According to HSE06, ordered Cd0.75Zn0.25Te (space group Pmm2) has a calculated E_gap of 1.60 eV. At the r2SCAN level, ScV3O6 (space group R3) (remark: without LO-TO splitting) shows an ω_max(Γ) of 614 cm-1. According to r2SCAN, VMnIrNi (space group Pmmm) (under uniaxial strain of +2% in the [100] direction, other dimensions fixed) (remark: doubtful) has an avg. NN distance rNN of 2.616 Å, a min. Ir–1NN distance of 2.616 Å and a distance from iridium to the furthest atom in its first coordination sphere of 2.671 Å. According to r2SCAN+rVV10, r-boron nitride (space group R3m) (-0.75% equibiaxial strain in (0001)) has a strain component in the direction normal to (0001) of -0.057 %. According to PBEsol, Ir5Pt (space group Cmmm) has a volume per atom of 14.2 Å³ per atom. According to PBEsol, ordered Cd0.75Zn0.25Se (space group P-4m2) (remark: without LO-TO splitting) has an ω_max(Γ) of 210 cm-1. At the PBEsol level, gadolinium orthogallate (space group R-3c) shows an E_f of -2.73 eV atom⁻¹. At the r2SCAN level, FeB-type hafnium monosilicide (+1.5% biaxial strain in (100), no Poisson relaxation) shows a calculated E_gap of 0.00 eV. According to HSE06, BaCa2Zn (space group P4/mmm) has a frequency of the lowest Γ-point optical mode (negative values denote imaginary frequencies) of 42.05 cm-1. According to PBEsol, TiMoRu6 (space group P4/mmm) has an E_f of -0.09 eV atom⁻¹. According to SevenNet-0 (machine-learned potential), Cr2NiAu3Pd2 (space group Fmmm) has a bulk elastic modulus of 147 GPa. At the PBEsol level, Cs4AuCuAs2 (space group C2/m) (pressure: 2 GPa) shows a frequency of the lowest Γ-point optical mode (negative values denote imaginary frequencies) of 40.60 cm-1. According to MS2, HfTi2GeO8 (space group P2/m) has a calculated E_gap of 2.16 eV. According to PBEsol, NbRuRhAl (space group I-4m2) has a frequency of the lowest Γ-point optical mode (negative values denote imaginary frequencies) of 158.9 cm-1. At the PBEsol level, SrZnO2 (space group R-3m) (at 3 GPa) shows a frequency of the lowest Γ-point optical mode (negative values denote imaginary frequencies) of 118.1 cm-1. At the r2SCAN level, RbKAu2SeS (space group Amm2) (-1% equibiaxial strain in (001)) shows a cell parameter a of 6.653 Å, a b of 6.546 Å, a length of lattice vector c of 8.256 Å, a crystallographic density Dx of 5.815 g/cm^3, an avg. NN distance rNN of 2.675 Å and a min. S–1NN distance of 2.318 Å. According to MACE-MPA-0 (machine-learned potential), Y4BiP2Se (space group P2/m) has a volume per atom of 25.2 Å³ per atom. According to r2SCAN0, LiBaScAs2 (space group I-4m2) has a calculated E_gap of 2.06 eV. At the PBEsol level, AuInSb2 (space group P4/mmm) shows a frequency of the lowest Γ-point optical mode (negative values denote imaginary frequencies) of 36.77 cm-1. According to SevenNet-l3i5 (machine-learned potential), ScPdAg (space group Fmm2) has a volume per atom of 18.2 Å³ per atom. At the PBEsol level, Nb3WO8 (space group Pm-3m) (remark: without LO-TO splitting) shows an ω_max(Γ) of 552 cm-1. At the HSE06 level, YScCu2 (space group P4/mmm) shows a θD from the mean sound velocity of 314.0 K. According to SevenNet-0 (machine-learned potential), aluminium niobate (space group Pnc2) (uniaxial strain ∥ [100]: +0.8%) has a frequency of the lowest Γ-point optical mode (negative values denote imaginary frequencies) of 119.2 cm-1. According to HSE06, Sr3Mg3N2Sb2 (space group Fmmm) has a volume per atom of 22.1 Å³ per atom.